| compound | system | method | remark | result |
|---|---|---|---|---|
| decomposition IrF* ⟶ Ir* + F* over Al/Ir-terminated IrAl(110) | - | harmonic transition-state theory on r2SCAN+rVV10//rev-vdW-DF2 | the same calculation in rev-vdW-DF2 missed its lab check on barriers | log10 of the forward rate constant in s⁻¹ (200 °C) 1.5; log10 of the forward rate constant in s⁻¹ (300 °C) 3.4; log10 of the forward rate constant in s⁻¹ (400 °C) 4.8; log10 of the backward rate constant in s⁻¹ (300 °C, per site at unit coverages) 6.2 |
| non-crystalline In-Zn oxide of metal composition In:Zn = 2:1 | In atom (bonded to 5 O at 2.08 to 2.21 Å), no defects, quench #1 | r2SCAN with semicore states | such values missed their lab check, which had only other elements; a learned potential made the glass | quadrupole coupling C_Q of ¹¹⁵In 316 MHz |
| isolated neutral As–Mo atom pair | collision: head-on, energy: CM frame, electronic state: lowest found | scalar-relativistic r2SCAN | not checked against measurements | distance of closest approach (at 1 eV) 1.808 Å; distance of closest approach (at 3 eV) 1.733 Å; distance of closest approach (at 10 eV) 1.583 Å; distance of closest approach (at 30 eV) 1.381 Å; distance of closest approach (at 100 eV) 1.110 Å; distance of closest approach (at 300 eV) 0.858 Å |
| the gas-phase dissociative electron attachment e⁻ + AsMe2(NCO) → AsMe2 + NCO⁻ | - | CCSD(T)//ωB97X-D3(BJ) | not checked against measurements | thermochemical threshold energy at 0 K -0.04 eV |